First-principles data

| crystal | space group | case | functional | remark | result |
|---|---|---|---|---|---|
| InB4P5 | Cm, No. 8 | neutral P monovacancy (next to 3 B), 30-atom cell, from the pure elements | SG4 | doubtful: it includes the strain energy of another functional's geometry | formation energy 1.78 eV |
| ordered W0.5Mo0.5Ru3 | P-3m1, No. 164 | - | PET-OMAD-S (machine-learned potential) | without LO-TO splitting | highest zone-center phonon frequency 265 cm⁻¹ |
| (0 1 0) Sc6Sb5Se surface | C2/m, No. 12 | 6.1 Å film | hybrid DFT (HSE06) | - | calculated band gap 0.00 eV |
| CoTeBr | Pmmn, No. 59 | - | PBEsol+SOC | - | largest spin moment on one atom 0.000 μB |
| CrNi2 | I4/mmm | - | BLYP | - | density of states within about 0.2 eV of the Fermi level 1.122 states/eV per atom; mean Fermi velocity 2.949 10⁵ m/s |
| (11-20) RbNiInCl6 surface | P312, No. 149 | 6.3 Å film | DFT (PBEsol) | - | net magnetic moment 0.22 μB per atom |
| Hg3Zn3S4Se2 | Pmm2, No. 25 | substitutional Li impurity at the Zn site (site 3 of 3), 1 in 6 | DFT (r2SCAN) | - | substitution energy 0.16 eV |
| Cs2AgAuCl2Br4 | I4/mmm, No. 139 | - | hybrid DFT (HSE06) | - | mean electron effective mass 0.53 electron masses |
| (1 0 1) Ti3RuZn2 surface | P4/mmm, No. 123 | 8.8 Å film | HISS | - | density of states within about 0.2 eV of the Fermi level 0.374 states/eV per atom |
| Au14ZnIn | P4/mmm, No. 123 | neutral In self-interstitial, 32-atom cell | hybrid DFT (HSE06) | - | density of states within about 0.4 eV of the Fermi level 0.239 states/eV per atom |
| (1 1 1) L12 TiAl3 surface | Pm-3m, No. 221 | 11.4 Å film | LDA (VWN) | doubtful: it includes the strain energy of another functional's geometry | surface energy 1.22 J/m² |
| (1 1 0) MgAgAs-type LuPtSb surface | - | 9.1 Å film | DFT (r2SCAN) | doubtful: it includes the strain energy of another functional's geometry | surface energy 1.29 J/m² |
| alpha′-Ag3In | Pm-3m, No. 221 | - | r²SCAN+SOC | doubtful | density of states within about 0.4 eV of the Fermi level 0.310 states/eV per atom |
| (11-20) Ti2Mo3 surface | R-3m, No. 166 | 13.2 Å film | DFT (PBEsol) | - | density of states within about 0.2 eV of the Fermi level 1.018 states/eV per atom |
| BaBi2O4 | C2/m, No. 12 | - | r²SCAN+D3(BJ) | - | volume 19.0 Å³ per atom |
| (1 1 0) Ta3Nb4 surface | I4/mmm, No. 139 | 7.0 Å film | DFT (r2SCAN) | - | surface energy 2.36 J/m² |
| (11-20) Mg2PbS3 surface | P-3m1, No. 164 | 7.6 Å film | hybrid DFT (HSE06) | - | calculated smallest direct gap 2.429 eV |
| ordered MoAs0.5P0.5 | P-6m2, No. 187 | neutral antisite Mo on the As sublattice, 36-atom cell | r²SCAN+D3(BJ)-ATM | - | density of states within about 0.4 eV of the Fermi level 0.425 states/eV per atom |
| Ca3Sb2S4Te2 | R-3m, No. 166 | substitutional P impurity at the S site (next to 3 Ca and 3 Sb), 1 in 16 | rVV10 | - | substitution energy 2.16 eV |
| Hf2NiCu3Ga2 | P3m1, No. 156 | - | hybrid DFT (HSE06) | doubtful: it includes the strain energy of another functional's geometry | formation energy -0.38 eV per atom |
| Sr5Ga2Bi | Fmmm, No. 69 | substitutional Al impurity at the Ga site, 1 in 8 | HISS | - | density of states within about 0.4 eV of the Fermi level 0.681 states/eV per atom |
| CrTe2I | C2/m | neutral Cr vacancy, 24-atom cell | HSE06+D3(BJ) | doubtful | calculated gap between filled and empty levels 0.105 eV; net spin moment of the cell 12 μB; largest spin moment on one atom 3.382 μB |
| beta-Sr2SiO4 | - | substitutional K impurity at the Sr site (8-fold site), 1 in 8 | SevenNet-l3i5 (machine-learned potential) | - | substitution energy 4.36 eV |
| (1 1 0) NbFe2In surface | Fm-3m, No. 225 | 6.4 Å film | DFT (PBEsol) | - | surface energy 2.23 J/m² |
| Pb4SeS2 | C2/m, No. 12 | - | hybrid DFT (HSE06) | - | density of states within about 0.4 eV of the Fermi level 0.314 states/eV per atom; energy of mixing from Pb4S3 and Pb4Se3 in the R-3m structure 1.228 meV/atom |
| Ru7SSi8 | P1 | close pair | r²SCAN+D3(BJ)-ATM | doubtful: a label or description may not fit the structure that was computed | interaction energy of the pair (negative for attraction) -1.032 eV |
| Ta2RuFe3 | P63/mmc | - | hybrid DFT (HSE06) | - | density of states within about 0.4 eV of the Fermi level 0.555 states/eV per atom; spin polarisation near the Fermi level 23.50 %; largest spin moment on one atom 3.166 μB |
| rock-salt SnSe | Fm-3m | Cu substituting for Sn, 1 in 16 | TM | - | calculated gap between filled and empty levels 0.000 eV |
| (0 0 1) Fe2Ir surface | C2/m, No. 12 | 11.7 Å film | r²SCAN+rVV10 | - | work function 4.84 eV |
| Pt3TeS4Se | - | neutral antisite Se on the S sublattice (site 2 of 2) in a sheet, 36-atom cell | GFN1-xTB (tight binding) | - | calculated widest gap near the Fermi level 1.206 eV; calculated gap between filled and empty levels 1.206 eV |
| Ga3SeS2 | Cm, No. 8 | - | HSE06+D3(BJ) | - | calculated band gap 2.25 eV |
| (0 1 0) Hf2ZrRhAu2Al3 surface | Amm2, No. 38 | 11.6 Å film | MACE-MPA-0 (machine-learned potential) | - | surface energy 1.70 J/m² |